compound; system; method; remark; Bader charge of the Si atom [e]; total Bader charge of the ligands [e]; outward displacement of the Si atom [Å]; number of the Si atom's remaining bonds to the surface
a-SiO2 with 1.4 free OH/nm²; top Si atom (originally bonded to 4 O) carrying 4 hfac (the surface has 4 H on its O atoms), in-plane supercell area: 1.45 nm2; r2SCAN+rVV10; "a state may be metastable; another bridge of the slab opens too; crowded by its periodic images; one patch of a glass that a learned potential made; the site is in a strained three-membered ring; the surface is metastable, as it has a lower form"; 3.37; -3.38; 4.13; 0.0